{"compound": "interstitial sodium at the interface of Si0.75Ge0.25 grown on (110)-oriented silicon", "system": "impurity sheet density 1.19×10¹⁴ cm⁻²", "method": "r2SCAN meta-GGA", "remark": "the alloy is an ordered stand-in", "ΔE_seg (bulk Si → interface) [eV]": -0.15, "E_seg (relative to bulk Si0.75Ge0.25) [eV]": 0.01, "transfer energy from bulk Si to bulk Si0.75Ge0.25 [eV]": -0.16}
{"compound": "Al-doped TiSi(010)/Si(110) interface (Al on Si site)", "system": "impurity sheet density 1.59×10¹⁴ cm⁻²", "method": "HSE06 hybrid DFT", "remark": "the contact is strongly strained; the reference site may not be converged; an idealized interface; the same calculation in r2SCAN failed its lab check", "ΔE_seg (bulk Si → interface) [eV]": -1.60, "E_seg (relative to bulk TiSi) [eV]": -1.42, "transfer energy from bulk Si to bulk TiSi [eV]": -0.18}
{"compound": "H as an interstitial at the interface of Al0.25Ga0.75As on GaAs(001)", "system": "0.78×10¹⁴ per cm²", "method": "r2SCAN meta-GGA", "E_seg (relative to bulk GaAs) [eV]": -0.03, "E_seg (relative to bulk Al0.25Ga0.75As) [eV]": 0.00}
{"compound": "GeO2/Ge(001) heterojunction with Te replacing an interfacial Ge atom", "system": "impurity sheet density 1.55×10¹⁴ cm⁻²", "method": "HSE06 hybrid DFT", "remark": "a lone dopant may differ; an idealized interface; this method failed its lab check", "ΔE_seg (bulk Ge → interface) [eV]": -1.58, "electron potential energy step due to the dopant, GeO2 side minus Ge side [eV]": -0.09}